According to r2SCAN, a single hafnium impurity atom in TiSi2-type TiGe2 (remark: it replaces Ti) has a heat of solution at saturation of 0.38 eV and a change of volume of 5.9 Å³ per solute atom.

At the r2SCAN level, a single molybdenum impurity atom in Ni3Cu intermetallic (Pm-3m) (remark: it replaces Cu) shows a heat of solution at saturation of -0.23 eV and a change of volume of 3.8 Å³ per solute atom.

At the r2SCAN level, a single gallium impurity atom in gamma′-AlCu3 (remark: it replaces Al) shows a heat of solution at saturation of 0.01 eV and a change of volume of 0.4 Å³ per solute atom.

At the r2SCAN level, a single nickel impurity atom in HoMn4Al8 intermetallic (I4/mmm) (remark: it replaces Mn; 4f moments left out) shows a heat of solution at saturation of 0.24 eV, a change of volume of -3.7 Å³ per solute atom and a solute moment of 0.1 μB.

At the r2SCAN level, a dilute Ta solute in SrRuO3 (Pnma) (remark: it replaces Ru) shows a heat of solution at saturation of 0.00 eV and a change of volume of 4.3 Å³ per solute atom.

At the r2SCAN level, a single tungsten impurity atom in molybdenum carbide Mo2C (P-31m) (remark: it replaces Mo) shows a heat of solution at saturation of 0.15 eV and a change of volume of 0.1 Å³ per solute atom.

At the r2SCAN level, a single tellurium impurity atom in YCuAl intermetallic (P-62m) (remark: it replaces Cu) shows a heat of solution at saturation of 1.14 eV and a change of volume of 13.5 Å³ per solute atom.

According to r2SCAN+rVV10, a single manganese impurity atom in cubic HgTe (F-43m) (remark: it replaces Hg) has a heat of solution at saturation of 0.12 eV, a change of volume of -8.2 Å³ per solute atom and a solute moment of 4.4 μB.

At the r2SCAN level, a single tin impurity atom in Er2Ni2Al intermetallic (Immm) (remark: it replaces Al) shows a heat of solution at saturation of 0.30 eV and a change of volume of 6.6 Å³ per solute atom.

According to r2SCAN, a single copper impurity atom in La4Rh3 intermetallic (I-43d) (remark: it replaces Rh) has a heat of solution at saturation of 0.03 eV and a change of volume of 3.7 Å³ per solute atom.

At the r2SCAN level, a single nickel impurity atom in cubic ZrN (remark: it replaces N) shows a heat of solution at saturation of 1.63 eV and a change of volume of 10.1 Å³ per solute atom.

At the r2SCAN level, a dilute Cu solute in Fe5Al8 (I-43m) (remark: it replaces Al) shows a heat of solution at saturation of -0.20 eV and a change of volume of -1.7 Å³ per solute atom.

At the r2SCAN level, a single iron impurity atom in Nb6Zn7 intermetallic (R-3m) (remark: it replaces Zn) shows a heat of solution at saturation of 0.40 eV, a change of volume of -0.9 Å³ per solute atom and a solute moment of 3.0 μB.

According to r2SCAN, a single zirconium impurity atom in Li15Pd4 intermetallic (I-43d) (remark: it replaces Li) has a heat of solution at saturation of 0.59 eV and a change of volume of 9.9 Å³ per solute atom.

At the r2SCAN level, a single silver impurity atom in MnP-type NiGe (remark: it replaces Ge) shows a heat of solution at saturation of 1.09 eV and a change of volume of 2.9 Å³ per solute atom.

At the r2SCAN level, a single magnesium impurity atom in ordered Zr0.25Ti0.75N (Pm-3m) (remark: it replaces Zr) shows a heat of solution at saturation of -0.11 eV and a change of volume of -5.7 Å³ per solute atom.

According to r2SCAN, a single chromium impurity atom in barium zirconium ruthenium oxide Ba2ZrRuO6 (Fm-3m) (remark: it replaces Ru) has a heat of solution at saturation of 0.18 eV, a change of volume of -2.1 Å³ per solute atom and a solute moment of -2.4 μB.

At the r2SCAN level, a single tungsten impurity atom in yttrium rhodium silicide Y3Rh2Si3 (Cmcm) (remark: it replaces Rh) shows a heat of solution at saturation of 0.79 eV and a change of volume of 4.8 Å³ per solute atom.

At the r2SCAN+rVV10 level, a single tin impurity atom in laitakarite (Bi4Se3) (remark: it replaces Bi) shows a heat of solution at saturation of 0.11 eV and a change of volume of -4.9 Å³ per solute atom.

According to r2SCAN, a dilute Ga solute in Ta4AlC3 (P63/mmc) (remark: it replaces Al) has a heat of solution at saturation of 0.02 eV and a change of volume of -0.8 Å³ per solute atom.

According to r2SCAN, a single copper impurity atom in V3GeN (Cmcm) (remark: it replaces Ge) has a heat of solution at saturation of 0.56 eV and a change of volume of -2.0 Å³ per solute atom.

According to r2SCAN, a single gallium impurity atom in tantalum silicide Ta2Si (I4/mcm) (remark: it replaces Si) has a heat of solution at saturation of 0.33 eV and a change of volume of 2.1 Å³ per solute atom.

According to r2SCAN, a single chromium impurity atom in SrRh2Ga2 intermetallic (Fddd) (remark: it replaces Ga) has a heat of solution at saturation of 1.18 eV, a change of volume of -0.7 Å³ per solute atom and a solute moment of 2.9 μB.

At the r2SCAN level, a dilute O solute on B's site in Mn5SiB2 (I4/mcm) shows a heat of solution at saturation of 3.56 eV and a change of volume of 7.0 Å³ per solute atom.

According to r2SCAN, a dilute Cu solute in Ni2B (I4/mcm) (remark: it replaces Ni) has a heat of solution at saturation of 0.22 eV and a change of volume of 1.2 Å³ per solute atom.

At the r2SCAN level, a single arsenic impurity atom in orthorhombic PtSi (remark: it replaces Si) shows a heat of solution at saturation of 1.26 eV and a change of volume of 4.3 Å³ per solute atom.

According to r2SCAN, a single silicon impurity atom in molybdenum selenide Mo9Se11 (P63/m) (remark: it replaces Se) has a heat of solution at saturation of 2.23 eV and a change of volume of -1.6 Å³ per solute atom.

At the r2SCAN level, a single manganese impurity atom in NiPtZn3Sn2 intermetallic (P63/mmc) (remark: it replaces Zn) shows a heat of solution at saturation of 0.07 eV, a change of volume of 1.3 Å³ per solute atom and a solute moment of 3.8 μB.

At the r2SCAN level, a single copper impurity atom in lead osmium oxide PbOsO3 (Fd-3m) (remark: it replaces Os) shows a heat of solution at saturation of 0.01 eV, a change of volume of 1.7 Å³ per solute atom and a solute moment of 0.5 μB.

At the r2SCAN level, a dilute Cu solute in Sr2AuN (Cmcm) (remark: it replaces Au) shows a heat of solution at saturation of 0.94 eV and a change of volume of -0.6 Å³ per solute atom.

At the r2SCAN level, a single tin impurity atom in L12 Pt3Fe (Pm-3m) (remark: it replaces Fe) shows a heat of solution at saturation of 0.26 eV and a change of volume of 6.9 Å³ per solute atom.

At the r2SCAN level, a single aluminum impurity atom in fluorite-type Sn2Pt (remark: it replaces Sn) shows a heat of solution at saturation of 0.15 eV and a change of volume of -10.4 Å³ per solute atom.